scheelite LuNbO4
functional: PBEsol
remark: doubtful: two programs disagree under PBEsol
formation energy: -3.2 eV per atom

Rb4CsH5 in R-3m
functional: PBEsol
remark: without LO-TO splitting
maximum zone-center phonon frequency (no LO-TO splitting): 732 cm-1

Mg6SO3Se2 in P1, +1% biaxial strain in the (100) plane
functional: PBEsol
strain energy Es: 1.397 meV/atom
average of the two in-plane principal stresses (tension taken as positive): 1.294 GPa

ScHfS in P4/nmm
functional: SOGGA11
volume: 20 Å^3/atom

In7PAs6 in R3m, at 4 GPa
functional: r2SCAN
wavenumber of the lowest-lying optical phonon at the Brillouin zone centre (negative if imaginary): 25.17 cm-1

LaNi2Al3 in P6/mmm
functional: PBEsol
formation energy: -0.6 eV per atom

TaRu2In in Fm-3m
functional: r2SCAN
formation energy: -0.4 eV per atom

WPd2 in Immm
functional: HSE06
electronic density of states near the Fermi level (within about 0.2 eV): 0.409 states/eV per atom
mean Fermi speed: 6.645 10⁵ m/s
GH: 119.8 GPa
isotropic Young's modulus in the Voigt–Reuss–Hill (VRH) scheme: 312.7 GPa
polycrystalline Poisson's ratio ν (Hill average): 0.305
polycrystalline longitudinal sound velocity: 5.348 km s⁻¹